Calculated properties

CCSD(T)//ωB97X-D3(BJ) predicts that gas-phase negative ion formation via e⁻ + ZrF₄(NH₃) → ZrF₃(NH₃) + F⁻ (remark: not checked against measurements) has a 0 K thermochemical threshold energy of 3.50 eV.
ωB97M-V//ωB97X-D3(BJ) predicts that the gas-phase ion-pair formation e⁻ + SeH(NHtBu) → Se(NHtBu)⁺ + H⁻ + e⁻ (remark: not checked against measurements) has a 0 K thermochemical threshold energy of 9.72 eV.
r2SCAN-D4//ωB97X-D3(BJ) gives the gas-phase dissociative ionization e⁻ + MnCp(CO)2(NH3) → Mn(CO)2(NH3) + Cp⁺ + 2 e⁻ (remark: not checked against measurements; the double hybrid and the other functionals disagree) a 0 K thermochemical threshold energy of 12.33 eV.
B2GP-PLYP-D3(BJ)//ωB97X-D3(BJ) predicts that the gas-phase dissociative ionization e⁻ + MnCp(CO)(PF3) → Mn(CO)(PF3)⁺ + Cp + 2 e⁻ (remark: not checked against measurements; a ground state's spin is unsure; spin-contaminated) has a 0 K thermochemical threshold energy of 10.44 eV.
PBE0-D3(BJ)//ωB97X-D3(BJ) predicts that the gas-phase dissociative electron attachment e⁻ + Sc(NHMe)3 → Sc(NHMe)2⁻ + NHMe (remark: not checked against measurements) has a 0 K thermochemical threshold energy of 3.28 eV.
r2SCAN-D4//ωB97X-D3(BJ) predicts that the gas-phase ion-pair formation e⁻ + Cu(acac)(NMe3) → Cu(acac)⁻ + NMe3⁺ + e⁻ (acac: acetylacetonato) (remark: not checked against measurements) has a 0 K thermochemical threshold energy of 8.39 eV.
CCSD(T)//ωB97X-D3(BJ) gives the gas-phase ion-pair formation e⁻ + Hdmamp → CH2NMe2⁺ + (CH3)2COH⁻ + e⁻ (parent molecule: 1-dimethylamino-2-methyl-2-propanol) (remark: not checked against measurements) a 0 K thermochemical threshold energy of 8.78 eV.
r2SCAN-D4//ωB97X-D3(BJ) gives the gas-phase ion-pair formation e⁻ + IrCp(vtms)(CO) → IrCp(vtms)⁻ (rearranged) + CO⁺ + e⁻ (vtms: vinyltrimethylsilane) (remark: not checked against measurements) a 0 K thermochemical threshold energy of 15.44 eV.
ωB97M-V//ωB97X-D3(BJ) gives the gas-phase dissociative ionization e⁻ + W(CO)4(thf) → W(CO)3(thf)⁺ + CO + 2 e⁻ (thf: tetrahydrofuran) (remark: not checked against measurements; far from the other functionals) a 0 K thermochemical threshold energy of 8.36 eV.
PBE0-D3(BJ)//ωB97X-D3(BJ) predicts that the gas-phase dissociative ionization e⁻ + MnCp(CO)(NH3) → MnCp(CO) + NH3⁺ + 2 e⁻ (remark: not checked against measurements; a ground state's spin is unsure) has a 0 K thermochemical threshold energy of 10.45 eV.
r2SCAN-D4//ωB97X-D3(BJ) predicts that the gas-phase dissociative electron attachment e⁻ + Ir(iPr-amd)(C2H4) → Ir(C2H4)⁻ + iPr-amd (iPr-amd: N,N'-diisopropylacetamidinato) (remark: not checked against measurements; a ground state's spin is unsure) has a 0 K thermochemical threshold energy of 2.94 eV.
CCSD(T)//ωB97X-D3(BJ) predicts that the gas-phase dissociative electron attachment e⁻ + ZnMe(tBu) → Zn(tBu) + CH3⁻ (remark: not checked against measurements) has a 0 K thermochemical threshold energy of 2.98 eV.
CCSD(T)//ωB97X-D3(BJ) gives the gas-phase dissociative ionization e⁻ + InH(NMe2)2 → In(NMe2)2⁺ + H + 2 e⁻ (remark: not checked against measurements; a ground state's spin is unsure) a 0 K thermochemical threshold energy of 9.35 eV.
CCSD(T)//ωB97X-D3(BJ) gives the gas-phase dissociative ionization e⁻ + Ni(CO)2(CNMe) → Ni(CO)2⁺ + CNMe + 2 e⁻ (CNMe: methyl isocyanide) (remark: not checked against measurements; a large triples correction) a 0 K thermochemical threshold energy of 9.54 eV.
CCSD(T)//ωB97X-D3(BJ) gives the gas-phase dissociative electron attachment e⁻ + BMe2(OPh) → BMe(OPh)⁻ + CH3 (remark: not checked against measurements) a 0 K thermochemical threshold energy of 3.93 eV.
PBE0-D3(BJ)//ωB97X-D3(BJ) gives the gas-phase dissociative electron attachment e⁻ + MnCp(C2Me2)(CO) → MnCp(C2Me2)⁻ + CO (C2Me2: 2-butyne) (remark: not checked against measurements; a ground state's spin is unsure) a 0 K thermochemical threshold energy of 0.52 eV.